Formula	Symmetry	Case	Theory	Result
Sn6SiO8	I-4m2	Se substituting for Sn, 1 in 12	r²SCAN	substitution energy 2.61 eV
SrCaGa2	Amm2	-	HSE06	density of states within about 0.2 eV of the Fermi level 0.389 states/eV per atom; mean Fermi velocity 6.250 10⁵ m/s